First-principles data

Q: What does PBEsol give for In2Al3As3Bi2 [R3m, rhombohedral]?
A: The heat of formation is -0.08 eV atom⁻¹.

Task: estimate the LDA result for the cesium rubidium gold arsenide CsRb2Au3As2 [R-3m, rhombohedral].
Answer: heat of formation -0.47 eV atom⁻¹

Q: What does PBEsol give for the yttrium copper telluride Y2Cu2Te [P-6m2, hexagonal]?
A: The heat of formation is -0.71 eV atom⁻¹.

Task: estimate the PBEsol+D3(BJ) result for ordered AuPSe1.5S0.5 [P1, triclinic] (remark: doubtful: it includes the strain energy of another functional's geometry).
Answer: heat of formation 0.02 eV atom⁻¹

Task: estimate the PET-MAD-S 1.6 (machine-learned potential) result for ordered Ga0.5Al0.5As0.75P0.25 [Fmm2, orthorhombic].
Answer: heat of formation -0.55 eV atom⁻¹

Task: estimate the PBEsol result for VPd2Ni2 intermetallic [C2/m, monoclinic].
Answer: heat of formation -0.16 eV atom⁻¹

Q: What does PBEsol give for Pb5C4Ge [I-4, tetragonal]?
A: The heat of formation is 1.29 eV atom⁻¹.

Task: estimate the HSE06 result for the zirconium titanium molybdenum nitride ZrTi4MoN6 [P3m1, trigonal].
Answer: heat of formation -1.51 eV atom⁻¹